PET-OMAD-S (machine-learned potential) predicts that Ag2CuSiTe4 [I-42m] (ε = +3% along [001], all other strain components zero) has a lowest zone-center optical phonon frequency (negative if imaginary) of 45.46 cm⁻¹.
HSE06 gives Rh4Ni [I4/m] (at 2.5 GPa) a lowest zone-center optical phonon frequency (negative if imaginary) of 135.2 cm⁻¹.
PBEsol predicts that K5AuO2S [P4/mmm] has a lowest zone-center optical phonon frequency (negative if imaginary) of 48.94 cm⁻¹.
PBEsol predicts that CsRb5Au2Br4 [C2/m] (-1.5% biaxial strain in the (001) plane) has a lowest zone-center optical phonon frequency (negative if imaginary) of 32.37 cm⁻¹, a ⟨ε_∞⟩ of 3.014 and a direction-averaged n(0) of 1.736.